Cs3RbAu2P2 (Pm); SevenNet-l3i5 (machine-learned potential); formation energy per atom: -0.48 eV per atom
silicon diselenide (P2_1/c, monoclinic); HSE06+D3; maximum zone-centre phonon frequency ω_max of the modelled cell: 495.9 cm-1
SnGe (P-6m2), +1.5% uniaxial strain along [0001]; LDA (VWN); electronic density of states near the Fermi level (within about 0.2 eV): 0.075 states/eV per atom
ZnPdPtSi2 (C2, monoclinic); r2SCAN+SOC; electronic density of states near the Fermi level (within about 0.4 eV): 0.277 states/eV per atom; enthalpy of mixing ΔH_mix from the C2/m end members ZnPt2Si2 and ZnPd2Si2: -7.042 meV atom⁻¹
Rb2I2BrCl3 (R3m, rhombohedral); HSE06 hybrid DFT; calculated bandgap: 2.99 eV
MgPdF6 (Fm-3m, cubic); DFT (PBEsol); Poisson's ratio from the Hill-averaged bulk and shear moduli: 0.310; longitudinal wave velocity of the polycrystalline aggregate: 5.994 km s⁻¹; isotropic aggregate VS: 3.143 km s⁻¹; Debye temperature ΘD from the average sound velocity: 428.6 K
CuAl6 (C2/m, monoclinic); DFT (PBEsol); mean atomic volume: 15.4 Å^3/atom
KRb3Cl4F4 (Amm2, orthorhombic), +5.4% shear, axes [001] and [100]; r2SCAN meta-GGA; minimum optical phonon frequency ω_min at the Γ point (imaginary modes negative): 46.78 cm-1